DFT results

According to ωB97M-V//ωB97X-D3(BJ), symmetric cleavage of the isolated [InCl3]2 dimer into two neutral InCl3 units (remark: not checked against measurements) has a bond dissociation energy at 0 K of 1.30 eV.